Computed values

MnBr2 [P4/nbm]
functional: B3LYP
total magnetic moment per atom: 0.0 Bohr magnetons per atom

HfMn₂TeO₈ [Cmmm, no. 65]
functional: HSE12s
total magnetic moment per atom: 0.6 Bohr magnetons per atom

Cu₃CrLa₂P₄ [P4̄m2, no. 115]
functional: optB88-vdW
total magnetic moment per atom: 0.4 Bohr magnetons per atom

LiSr2RuO6 [I4/m]
functional: DFT (r2SCAN)
total magnetic moment per atom: 0.1 Bohr magnetons per atom

pyrochlore V₂Lu₂O₇, under an applied pressure of 4 GPa
functional: TASK
total magnetic moment per atom: 0.2 Bohr magnetons per atom
experimental value: V2Lu2O7 (pyrochlore, Fd-3m) at ambient pressure: saturation moment per atom 0.169 μB (4.2 K)

Ga₂Ti₆C [Fm3̄m, no. 225]
functional: DFT (r2SCAN)
total magnetic moment per atom: 0.3 Bohr magnetons per atom

TmMn2Sn2 [I4/mmm], on the lattice of TmMn2Ge2
functional: LDA+U
total magnetic moment per atom: 0.9 Bohr magnetons per atom

Tb₂Ba₃O₅Cl₂ [I4/mmm, no. 139], (110) plane strained biaxially by +2.4%, remaining dimensions unchanged
functional: hybrid DFT (HSE06)
total magnetic moment per atom: 1.0 Bohr magnetons per atom